Computed values

According to r²SCAN molecular dynamics, one impact of a neutral 25 eV Kr atom on amorphous SiO2 surface with a free OH density of 1.4 nm⁻² (incident along the normal, aimed at a point 0.1 Å from the highest Si atom, on a line that passes 1.28 Å from O at the top and 1.96 Å from H 0.1 Å above the top, slab at 0 K) (remark: one trajectory, not a mean; a learned potential made the glass) has a greatest depth of the Kr (below the host's highest atom, negative above it) of -0.25 Å, a closest approach of the projectile to any H atom of 2.19 Å, a closest approach of the projectile to any O atom of 2.07 Å and a closest approach of the projectile to any Si atom of 1.77 Å.